## H/Si(100)-(2×1) (1 ML, one H per dimer atom), Cl atom (in C3H7Cl2Si; bonded to Si; one of 2 alike) of the adsorbed product of the step Si-H* + Si(nPr)Cl3 → Si-Si(nPr)Cl2* + HCl, adsorption density 0.85 nm⁻²
r²SCAN ΔSCF on r²SCAN+rVV10 geometries results
remark: its lab check passed, but had no case like this; the product may have lower forms
Cl 2p3/2 core ionization energy (relative to the vacuum level of the surface with no adsorbate, calibrated using one experimental peak): 204.23 eV

## (111) surface of iridium with 25% of its fcc hollows occupied by oxygen in a 2×2 superstructure, Cl atom (bonded to Si, and to Ir of the surface) of intact adsorbed SiMe3Cl, adsorption density 0.98 nm⁻²
r²SCAN ΔSCF on r²SCAN+rVV10 geometries results
remark: its lab check passed, but had no case like this; at best metastable, as a reacted form is lower
Fermi-referenced Cl 2p3/2 XPS binding energy calibrated to a single measured peak: 199.20 eV

## bare Rh(111), Cl atom (bonded to Ti, and to 2 Rh of the surface; one of 2 alike) of intact adsorbed TiCl4, coverage 1.01 per nm²
RPBE ΔSCF on r²SCAN+rVV10 geometries results
remark: its lab check passed, but had no case like this
Fermi-referenced Cl 2p3/2 XPS binding energy calibrated to a single measured peak: 198.73 eV

## clean NiSi(010) slab (Miller indices referred to the Pnma cell with b shortest), Cl atom (in ClH2Si; bonded to Si, and to Ni of the surface) of reacted SiH2Cl2 (split into ClH2Si (on Ni and Si) and Cl (on Si)), adsorption density 0.89 nm⁻²
r²SCAN ΔSCF on r²SCAN+rVV10 geometries results
remark: its lab check passed, but had no case like this; the thin slab distorts; the surface is metastable, as it has a lower form; other products may be lower
Fermi-referenced Cl 2p3/2 XPS binding energy calibrated to a single measured peak: 199.45 eV

## amorphous HfO2 with 6.7 OH per nm², Cl atom (bonded to Ti, and to Hf of the surface) of intact adsorbed TiCl4, coverage 0.84 per nm²
HSE06 ΔSCF on r²SCAN+rVV10 geometries results
remark: its lab check passed, but had no case like this; one small patch, and a learned potential made the glass; a bond of the surface opens
Cl 2p3/2 core ionization energy (relative to the vacuum level of the surface with no adsorbate, calibrated using one experimental peak): 203.23 eV

## clean Ru(0001) surface, Cl atom (bonded to 3 Ru of the surface) of the adsorbed product of the step TaCl5 → TaCl4* + Cl*, adsorption density 0.99 nm⁻²
RPBE ΔSCF on r²SCAN+rVV10 geometries results
remark: its lab check passed, but had no case like this; the product may have lower forms
Fermi-referenced Cl 2p3/2 XPS binding energy calibrated to a single measured peak: 198.90 eV

## clean RuAl(110) surface, Cl atom (in Cl3Nb; bonded to Nb, and to Ru of the surface) of reacted NbCl5 (split into Cl3Nb (on Al and Ru) and 2 × Cl (on Al and Ru)), adsorption density 1.00 nm⁻²
PBEsol ΔSCF on r²SCAN+rVV10 geometries results
remark: its lab check passed, but had no case like this; other products may be lower
Fermi-referenced Cl 2p3/2 XPS binding energy calibrated to a single measured peak: 198.84 eV

## dried amorphous SiO2, with strained, exposed Si and 1.4 free OH per nm², Cl atom (in Cl3Si; bonded to Si; one of 3 alike) of reacted SiHCl3 (split into Cl3Si (on O) and H (on Si)), coverage 0.69 per nm²
r²SCAN ΔSCF on r²SCAN+rVV10 geometries results
remark: its lab check passed, but had no case like this; one small patch, and a learned potential made the glass; the surface is metastable, as it has a lower form; other products may be lower
Cl 2p3/2 core ionization energy (relative to the vacuum level of the surface with no adsorbate, calibrated using one experimental peak): 206.04 eV

## amorphous InGaZnO4 surface at a coverage of 6.9 OH per nm², Cl atom (in Cl2HOZr; bonded to Zr; accepting an H bond from O; one of 2 alike) of the adsorbed product of the step O-ZrCl3* + H2O → O-ZrCl2(OH)* + HCl (earlier: ZrCl4 binds at O-H and loses Cl as HCl), adsorption density 0.86 nm⁻²
r²SCAN ΔSCF on r²SCAN+rVV10 geometries results
remark: its lab check passed, but had no case like this; one small patch, and a learned potential made the glass; the surface is metastable, as it has a lower form; the product may have lower forms
Cl 2p3/2 core ionization energy (relative to the vacuum level of the surface with no adsorbate, calibrated using one experimental peak): 202.89 eV

## amorphous Al2O3 with 7.2 F atoms/nm², Cl atom (bonded to Ti, and to Al of the surface; Cl-Ti 2.66 Å, Cl-surface Al 2.30 Å) of intact adsorbed TiCl4, adsorption density 0.90 nm⁻²
PBEsol ΔSCF on r²SCAN+rVV10 geometries results
remark: its lab check passed, but had no case like this; one small patch, and a learned potential made the glass; the surface is metastable, as it has a lower form; partly dissociated, with a bond stretched by over 18%; a bond of the surface opens
Cl 2p3/2 core ionization energy (relative to the vacuum level of the surface with no adsorbate, calibrated using one experimental peak): 205.99 eV

## bare Mo(110), Cl atom (bonded to Si; one of 2 alike) of intact adsorbed Si2Cl6, coverage 0.89 per nm²
PBEsol ΔSCF on r²SCAN+rVV10 geometries results
remark: its lab check passed, but had no case like this; at best metastable, as a reacted form is lower; a charge-transfer final state, so the main line may lie higher
Fermi-referenced Cl 2p3/2 XPS binding energy calibrated to a single measured peak: 200.40 eV

## Ge(100)-(2×1), with one Cl on each dimer atom, surface Cl atom (bonded to Ge; level with the surface's top heavy atom; one of 8 alike)
r²SCAN ΔSCF on r²SCAN+rVV10 geometries results
binding energy E_b of the chlorine 2p3/2 level with respect to the vacuum level on a scale anchored to one measured peak: 204.36 eV